Calculated properties

According to r2SCAN+D3(BJ), orthorhombic BaAgNaSe<sub>2</sub> in #67 (remark: doubtful: it includes the strain energy of another functional's geometry) has an E<sub>f</sub> of -1.2 eV per atom.
At the rev-vdW-DF2 level, orthorhombic PtCuAl in #74 shows an electronic DOS in a window of about ±0.2 eV centered on the Fermi energy of 0.382 states/eV per atom.
At the HISS level, NpAsS in P4/nmm shows a largest single-site spin moment (m<sub>max</sub>) of 3.555 Bohr magnetons.
According to PBEsol, α-quartz GeO2 in P3121 (-3% uniaxial strain along [0001], other dimensions held) (remark: doubtful) has a directionally averaged hole effective mass (harmonic mean) of 3.660 mₑ.
At the SOGGA level, trigonal HgCdSeTe in #156 (under uniaxial strain of -1.2% in the [1-100] direction) shows a strain energy of 0.477 meV per atom and a tension-positive uniaxial stress of -0.411 GPa.
At the LDA level, orthorhombic TiO<sub>3</sub> in #63 shows a V/N of 10 A^3/atom.
At the vdW-DF2 level, tetragonal Ni<sub>2</sub>AgCuIn<sub>8</sub> in #89 shows a calculated energy band gap of 0.0 eV.
At the PET-MAD-S 1.6 (machine-learned potential) level, monoclinic Ti<sub>8</sub>CoIr in #11 (+1.5% shear, axes [001] and [100]) shows a strain energy of 0.616 meV per atom and a shear stress τ of 0.827 GPa.
At the r2SCAN level, BaSrRu2O6 in Imm2 shows a magnetic moment of 0.4 μB per atom.
According to r2SCAN, selenospinel CuRh<sub>2</sub>Se<sub>4</sub> ((100)-plane biaxial strain: -2.25%) has a V/N of 19 A^3/atom.
At the r2SCAN+rVV10 level, orthorhombic IrCuAl in #74 shows an electronic DOS in a window of about ±0.2 eV centered on the Fermi energy of 0.405 states/eV per atom.
According to SCAN, HfZr2In in P4/mmm has a V/N of 22 A^3/atom.
According to MS2, trigonal BaTeWO<sub>6</sub> in #143 has an electron effective mass of 1.30 mₑ.
According to PBEsol+DMFT, orthorhombic Rh<sub>5</sub>Cu<sub>2</sub> in #71 has a largest long-lived d-shell local moment in the paramagnetic state of 0.191 Bohr magnetons, a largest equal-time local magnetic moment of any d shell of 1.307 Bohr magnetons and a quasiparticle mass enhancement 1/Z of 1.228.
According to GAM, tetragonal Hg<sub>2</sub>MgSTe<sub>2</sub> in #119 ((110)-plane biaxial strain: -1%) has a V/N of 34 A^3/atom.
According to PBEsol, trigonal Co<sub>2</sub>AuCu<sub>2</sub>In in #156 (at a pressure of 4 GPa) has a V/N of 13 A^3/atom.
At the vdW-DF3-opt1 level, orthorhombic Li<sub>2</sub>PdS<sub>2</sub> in #36 shows a calculated minimum direct band gap of 1.298 eV.
At the PBEsol+DMFT level, trigonal Ba<sub>2</sub>MnO<sub>3</sub> in #164 (at a pressure of 4 GPa) shows a largest long-lived d-shell local moment in the paramagnetic state of 4.877 Bohr magnetons and a largest equal-time local magnetic moment of any d shell of 4.890 Bohr magnetons.
At the LDA level, monoclinic Ca<sub>2</sub>SrAl<sub>2</sub>As<sub>4</sub> in #12 shows an electronic DOS in a window of about ±0.2 eV centered on the Fermi energy of 0.027 states/eV per atom.
At the PBEsol+SOC level, tetragonal HfPdAu in #107 shows an electronic DOS in a window of about ±0.2 eV centered on the Fermi energy of 0.366 states/eV per atom.
According to BLYP, monoclinic Mn<sub>2</sub>Mo in #12 (remark: doubtful) has an electronic DOS in a window of about ±0.2 eV centered on the Fermi energy of 1.377 states/eV per atom, a DOS spin polarization near E<sub>F</sub> of 8.69 % and a largest single-site spin moment (m<sub>max</sub>) of 2.287 Bohr magnetons.
According to r2SCAN, Sr2PtAuGa12 in I4/mmm has a cell parameter a of 6.260 Å, a unit-cell parameter c of 16.12 Å, a D<sub>calc</sub> of 7.382 g/cm3, a mean nearest-neighbour (NN) spacing of 2.649 Å, a shortest bond length from Au to its first coordination sphere of 2.659 Å and a maximum first-shell bond length around gold of 2.659 Å.
According to PBEsol, cubic CaMgAl<sub>4</sub> in #216 has a K<sub>0</sub> of 61 GPa.
At the PBEsol level, rhombohedral MgCdZn<sub>2</sub>O<sub>4</sub> in #160 shows an E<sub>f</sub> of -1.6 eV per atom.
According to HSE06, Gd2S3-type Y<sub>2</sub>O<sub>3</sub> in #62 (at a pressure of 10 GPa) has a calculated minimum direct band gap of 4.213 eV. In experiments on Y2O3 (Ia-3) at ambient pressure, the band gap is 5.6 eV (approximate).
At the PBEsol level, PrCuO3 in R-3c (+1.12% shear strain between [11-20] and [0001]) shows a magnetic moment of 0.3 μB per atom.
According to LDA, orthorhombic Cd<sub>2</sub>BeS<sub>2</sub>Se in #44 (remark: doubtful: it includes the strain energy of another functional's geometry) has an E<sub>f</sub> of -0.7 eV per atom.
According to r2SCAN, trigonal NpH<sub>3</sub> in #164 has an electronic DOS in a window of about ±0.4 eV centered on the Fermi energy of 0.446 states/eV per atom.
At the MS2 level, tetragonal SrMgZnSi<sub>2</sub> in #82 (remark: doubtful: it includes the strain energy of another functional's geometry) shows an E − E(I-4m2 ordering) of 2.352 meV per atom.
According to HISS, orthorhombic Ta<sub>3</sub>Hf<sub>2</sub>W<sub>3</sub> in #71 (using the Ta<sub>3</sub>Nb<sub>2</sub>W<sub>3</sub> cell parameters) has an electronic DOS in a window of about ±0.2 eV centered on the Fermi energy of 0.655 states/eV per atom.
At the revTPSS level, tetragonal Cs<sub>5</sub>AuO<sub>2</sub>Te in #123 shows a lowest photon energy hν with α ≥ 10 μm⁻¹ of 2.797 eV, a reflectance at 589 nm of 13.81 %, an optical constant n at 589 nm of 2.181, an optical constant k at λ = 589 nm of 0.053, an optical constant n at 193 nm of 1.455 and an optical constant k at λ = 193 nm of 0.974.
According to SevenNet-0 (machine-learned potential), yavapaiite-type BaZrP<sub>2</sub>O<sub>8</sub> has a V/N of 16 A^3/atom.